Simulation summary

Compound, Symmetry, Functional, Density [g/cm³], Energy above competing phases [meV/atom], Cohesive energy [eV/atom], States at Fermi level [per eV per atom]
Nb4CoGe, #124, r²SCAN, 8.53, 34, 5.99, 0.81